compound & space group & case & functional & remark & result \\
\hline
LiMgPt2Al2 & P-3m1 & - & DFT-r2SCAN & - & bulk modulus 128 GPa \\
Fe2CoPt5 & Pbam & (041) surface & DFT-r2SCAN & - & adsorption energy of H by r2SCAN -0.56 eV; adsorption energy of OOH by r2SCAN 3.534 eV; adsorption energy of H less that of OOH by r2SCAN -4.09 eV \\
K$_2$Sb$_4$S$_7$ & No. 15 & - & DFT-r2SCAN & - & formation energy -0.66 eV/atom \\
Mg$_2$TeI$_2$ & No. 166 & - & DFT-HSE06 & - & computed least direct gap 3.14 eV; computed band gap with spin-orbit coupling 2.02 eV \\
Cd$_2$OTe & No. 122 & substitutional Lu impurity at the Cd site & a hydrogen-like model (on r2SCAN's band mass) & a hydrogen-like estimate & defect's donor level by HSE06, below the conduction-band bottom 0.00 eV; defect's deepest level by HSE06, from the nearer band edge 0.00 eV \\
Lu$_2$Cu$_2$Ag & No. 127 & - & DFT-r2SCAN & - & density 10.23 g/cm³; energy above competing phases 27 meV/atom; cohesive energy 4.12 eV/atom; states at Fermi level 0.82 per eV per atom \\
Ba$_7$Ta$_{16}$VO$_{48}$ & No. 162 & - & r2SCANh & the magnetic order is undecided & magnetic moment 0.04 μB/atom \\
Mn$_3$Sn$_2$Ge & No. 191 & - & DFT-r2SCAN & - & shear modulus 65 GPa; Young's modulus 159 GPa \\